With r2SCAN ΔSCF on r2SCAN+rVV10 geometries, we obtain for a surface Ga atom (bonded to 3 N, and to Cl of the adsorbate; level with the adsorbate-free surface's top heavy atom; one of 2 alike) beside intact adsorbed ZrCl4 on bare GaN (10-10) substrate (coverage 1.01 per nm²) (remark: its lab check passed, but had no case like this) a ΔBE(Ga 2p3/2) vs. the substrate peak of 0.38 eV, an initial-state part of BE(Ga 2p3/2) − BE(substrate Ga 2p3/2) of 0.28 eV and a Ga 2p3/2 XPS shift due to final-state effects, measured from the substrate's own peak of 0.10 eV. Calculations on a surface Ga atom (bonded to 3 O, and to C of the adsorbate; 0.1 Å above the adsorbate-free surface's top heavy atom) beside intact adsorbed acetylacetone (enol) on β-Ga2O3 (010) surface without adsorbates (coverage 0.73 per nm²) with HSE06 ΔSCF on r2SCAN+rVV10 geometries (remark: its lab check passed, but had no case like this; the surface is metastable, as it has a lower form; at best metastable, as a reacted form is lower; a bond of the surface opens) yield a ΔBE(Ga 2p3/2) vs. the substrate peak of -0.40 eV.